[optB88-vdW//rev-vdW-DF2] CH3(ads) on Mo(321) (remark: the same calculation in rev-vdW-DF2 missed its lab check on binding energies): adsorption free energy in the harmonic approximation at 200 °C and 10 Pa = -1.56 eV, adsorption free energy in the harmonic approximation at 300 °C and 10 Pa = -1.33 eV, adsorption free energy in the harmonic approximation at 400 °C and 10 Pa = -1.09 eV